Computed values

C18H16 (space group No. 14) | HSE06 | calculated min. direct gap: 2.34 eV | calculated band gap in the presence of spin-orbit coupling: 2.32 eV
Au4SnSb (space group No. 12) | r2SCAN | ρλ along the worst axis: 11.3 ×10⁻¹⁶ Ω m²